According to PBEsol, a kink in the step along [1-11] on the (110) surface of NiAl (Pm-3m) (unreconstructed, from the vicinal (10 7 -2) surface with kinks 11.6 Å apart and terraces 8.5 Å wide, the sort of kink that has 0.5 fewer Al atoms than the crystal and its terraces would have, for the Al atom with 13 neighbours within 2.98 Å) has an outward relaxation perpendicular to the vicinal surface relative to the bulk-terminated position of -0.03 Å and an average relative bond-length change Δd/d<sub>bulk</sub> of -0.4 %.